Calculations on W on Ni's site in NiSi (space group Pnma) with r2SCAN (remark: not checked against measurements) yield an E_sol(W), μ_W = E_bulk(W), μ_Ni = E_bulk(Ni) of 2.05 eV.
Calculations on a single gas-phase pair of neutral Te and Au atoms (lowest electronic state found, classical scattering, repulsive part of the potential, vs. center-of-mass energy) with scalar-relativistic r²SCAN (remark: not checked against measurements) yield a momentum-transport cross section for collisions at 100 eV of 5.76 Å², a momentum-transport cross section for collisions at 300 eV of 3.86 Å², a momentum-transport cross section for collisions at 1000 eV of 2.25 Å² and a momentum-transport cross section for collisions at 3000 eV of 1.26 Å².
Calculations on an O atom (bonded to 1 Ti at 1.74 Å and 1 Hf at 2.12 Å with an angle of 151°; 1.7 Å from the defect's centre; 1.9 Å into the amorphous HfO2 from the electrode's outer plane) at a Ti vacancy (in the electrode's outer plane) in a stack of amorphous HfO2 between TiN(001) electrodes with 5.2 more O per nm² with PBEsol ΔSCF on r²SCAN geometries (remark: atoms' shifts narrowly missed their lab check; one small model of the interface; the stack has a lower, rebuilt form; atoms move off their sites; the shift's zero is unsure by a few tenths of an eV) yield a ΔBE(O 1s) vs. the defect-free a-HfO2 average at 3–5.5 Å from the metal of -0.72 eV, an initial-state term of ΔE_B(O 1s) relative to the mean E_B at 3–5.5 Å from the metal in defect-free amorphous HfO2 of -0.11 eV and a final-state relaxation contribution to the O 1s BE shift relative to the average for atoms 3 to 5.5 Å from the metal in pristine amorphous HfO2 of -0.61 eV.
Calculations on SiH3Cl adsorbed on methylated amorphous SiO2 (a model of SiOCH), with 2.8 Si-CH3 and 1.4 OH per nm² (1.45 nm² cell) with HSE06-D3(BJ)//r²SCAN+rVV10 (remark: not checked against measurements; one patch of a glass that a learned potential made; the slab may have a lower form) yield an E_ads of the molecule (negative = bound) of -0.55 eV.
With transition-state theory on HSE06-D3(BJ)//r²SCAN+rVV10 with a ωB97M-V cluster correction, we obtain for the reaction SiCl4(g) → SiCl3* + Cl* (dissociative adsorption) at the two atoms of one dimer (bare Si and bare Si) on H-terminated Si(001)-(2×1) except at the reaction site (A = 2.36 nm² per surface cell) (remark: r2SCAN+rVV10 missed its lab check on barriers) a log10 of the reaction rate per free site in s⁻¹ from the gas at 1 Torr and 400 °C of 2.0, a log10 of the reaction rate per free site in s⁻¹ from the gas at 1 Torr and 600 °C of 2.0, a log10 of the reaction rate per free site in s⁻¹ from the gas at 1 Torr and 800 °C of 2.0, a log10 of the reaction rate per free site in s⁻¹ from the gas at 1 Torr and 1000 °C of 2.1, a log10 k_ads→TS (k in s⁻¹) at 400 °C of 9.3 and a log10 k_ads→TS (k in s⁻¹) at 600 °C of 9.9.
Calculations on the reaction O-H* + Hf(NMe2)4 → O-Hf(NMe2)3* + HNMe2 (Hf(NMe2)4 = tetrakis(dimethylamido)hafnium) at a full inhibitor layer of acetic acid (bound by AcOH + OH* → C2H3O2* + H2O; 5.4 per nm²), less one molecule per cell, on a-Al2O3 with an OH site density of 7.2 sites/nm² (supercell area 1.11 nm², p_gas = 10 Pa) with transition-state theory on ωB97M-V//r²SCAN+rVV10 (remark: not checked against measurements; from a constrained structure, not a true saddle; one patch of a glass that a learned potential made; the reference layer relaxed to a lower form; the slab has a lower form; with estimated vibrations) yield a log10(k/s⁻¹) from the adsorbed state at 250 °C of -6.1.
With rev-vdW-DF2, we obtain for CHICO on Ru(0001) (remark: some starts fell apart, so it may be short-lived) a C–I bond length in the adsorbate of 2.27 Å.
Calculations on the Σ3 (110)/(114)[1-10] asymmetric tilt grain boundary in fluorite CoSi2 with RPBE (remark: not checked against measurements; may include another fault beside the boundary; a lower structure may exist; may depend on the cell's size) yield a grain boundary formation energy of 0.948 J/m².
Calculations on the gas-phase dissociation SiF2Cl2⁺ → SiFCl2 + F⁺ with ωB97M-V//ωB97X-D3(BJ) (remark: not checked against measurements) yield an E_diss at 0 K of 12.27 eV.
Calculations on the AlH(N(CH3)2)2 adsorbate on the Al/Co-terminated CoAl(110) slab with rev-vdW-DF2 (remark: some starts fell apart, so it may be short-lived) yield an Al–H bond length in the adsorbate of 1.90 Å.
Calculations on an adlayer of atomic Br on Sc/Si-terminated ScSi(010) (axes c < a < b) (1.16 nm² cell) with optB88-vdW//rev-vdW-DF2 (remark: not checked against measurements; the program warned about an electronic state) yield an average formation energy per adsorbed species at 7.7 per square nanometre, relative to Br2 in the gas phase of -2.60 eV and an average formation energy per adsorbed species at 8.6 per square nanometre, relative to Br2 in the gas phase of -2.41 eV.
With HSE06, we obtain for a boron-for-molybdenum substitution in 2H-molybdenum(IV) sulfide (space group P6_3/mmc) (remark: not checked against measurements) a maximum stable charge state of 0.00 e and a lowest stable defect charge state of -2 e.
Calculations on the reaction cod* + O* → cyclo[CCH2CH2CHCHCH2CH2CH]* + OH* on Rh(211) (cod: 1,5-cyclooctadiene) with harmonic transition-state theory on r²SCAN+rVV10//rev-vdW-DF2 (remark: the same calculation in rev-vdW-DF2 missed its lab check on barriers; the slab's lower magnetic state isn't used) yield a log10 of the forward rate constant in site⁻¹ s⁻¹ at 200 °C and unit coverages of 2.2, a log10 of the forward rate constant in site⁻¹ s⁻¹ at 300 °C and unit coverages of 4.1, a log10 of the forward rate constant in site⁻¹ s⁻¹ at 400 °C and unit coverages of 5.4 and a log10 of the reverse rate coefficient in s⁻¹ per surface site at 300 °C, for unit coverages of the reacting species of -0.2.
Calculations on the first intermediate in the aqueous cleavage of the Si-Si bond of SiH2(OH)-SiH2F (a cluster model of silicon) by OH⁻ (3 further explicit waters, etchant at 1 mol/L, associative path; at this point: adduct) with ωB97M-V/SMD//B3LYP-D4 yield a Wiberg bond index (WBI) for the Si-Si bond to the departing group of 0.95, an IAO charge on the central Si atom of 0.99 e and an IAO partial charge of the leaving silicon atom of 0.69 e.
With LAK on r²SCAN geometries, we obtain for an O atom (bonded to 2 In, 1 Ga and 1 Zn; 3.64 Å from the defect) at interstitial H (charge +1; as a hydroxyl; nearest metals In at 2.5 Å, In at 2.7 Å, In at 2.7 Å, In at 2.7 Å and Zn at 2.7 Å) in amorphous phase of In-Ga-Zn-O with 2:2:1 cation stoichiometry (remark: such values missed their lab check; a learned potential made the glass; includes a lasting rearrangement of the glass) a ¹⁷O quadrupolar coupling constant C_Q of -1.47 MHz.
Calculations on an In atom (neighbours O at 2.08, 2.09, 2.14, 2.19 and 2.43 Å; nearest metal Ga at 3.33 Å; 3.09 Å from the defect) at interstitial H (charge 0; as H on metal; nearest metals Ga at 2.1 Å, Ga at 2.2 Å, Ga at 2.9 Å, Ga at 2.9 Å and In at 3.1 Å) in a-In-Ga-O (cation ratio In:Ga = 1:5) with r2SCAN (remark: a learned potential made the glass; the structure isn't a minimum in HSE06; this method's Ga and In couplings were 30 to 70% too small in two measured radicals; the isotropic part lacks core polarization; this form is never the stable one in HSE06) yield an a_iso(¹¹⁵In) of -44.8 MHz, a principal hyperfine parameter A_ii of ¹¹⁵In (smallest in magnitude) of -43.5 MHz, a ¹¹⁵In hyperfine coupling tensor principal component (intermediate in magnitude) of -43.7 MHz and a ¹¹⁵In hyperfine coupling tensor principal component (largest in magnitude) of -47.2 MHz.